DFT results

At the one-shot HSE06 on r2SCAN+rVV10 orbitals and geometries level, an unsupported 6-cation-layer Hf₀.₅Zr₀.₅O₂ (100) slab cleaved from the antipolar Pbca phase (indexed on a 10.0 × 5.2 × 5.1 Å cell, Hf and Zr in alternate planes, with 3 H2O taken up on each face per 27 Å² cell) (remark: this method missed its lab check; some molecules are loosely bound and turn easily; sensitive to the arrangement of H; the k-mesh can miss a band edge) shows an ionization energy (IE) from the bulk VBM to the mean vacuum level of the two faces of 7.27 eV.